DFT results

Task: estimate the r2SCAN meta-GGA result for monoclinic Ba3In3Al [C2/m].
Answer: C11 39.8 GPa, C12 21.2 GPa, C13 13.9 GPa, C22 39.4 GPa, C23 17.1 GPa and C33 59.4 GPa

Task: estimate the r2SCAN meta-GGA result for CdGeN2 [Pna21].
Answer: C11 253 GPa, C12 126 GPa, C13 84.5 GPa, C22 267 GPa, C23 112 GPa and C33 302 GPa